We ran GFN1-xTB (tight binding) on SiSn (R3m, no. 160) (+3.6% shear, axes [1-100] and [11-20]) and found that its energy relative to the unstrained cell is 2.081 meV/atom and its shear stress is 0.720 GPa.

When IrRuCo2 (P4/mmm) is calculated with DFT-PBE, the volume is 12.4 Å³ per atom.

When Hf4N5Ta (I4/mmm, no. 139) is calculated with LAK (remark: doubtful), the density of states within about 0.2 eV of the Fermi level is 0.312 states/eV per atom.

When MoS2Te2V (P3m1, no. 156) is calculated with DFT (LDA), the density of states within about 0.2 eV of the Fermi level is 0.437 states/eV per atom, the spin polarisation near the Fermi level is -32.87 % and the largest spin moment on one atom is 0.502 μB.

We ran DFT-PBEsol on Ca2GeN4Ti (I-4, no. 82) ((001) in-plane biaxial strain of -1%) and found that its hole mass (harmonic mean over directions) is 2.200 m_e, its energy relative to the unstrained cell is 1.002 meV/atom and its mean in-plane stress, positive in tension is -1.123 GPa.

We ran DFT (r2SCAN) on AlGa3N4 (Cm, no. 8) and found that its hole mass (harmonic mean over directions) is 0.517 m_e.

We ran DFT-PBEsol on Al2As2BiIn (P3m1, no. 156) and found that its elastic constant C33 is 94.63 GPa, its elastic constant C44 is 14.39 GPa, its Poisson's ratio (Hill average) is 0.335, its longitudinal speed of sound in a polycrystal is 3.746 km/s, its transverse speed of sound in a polycrystal is 1.864 km/s and its elastic Debye temperature is 207.0 K.

We ran PBE+D3(BJ) on selenium (P3121, no. 152) and found that its calculated band gap is 0.45 eV. Measurements on Se (P3121) find a band gap of 1.75 eV (300 K).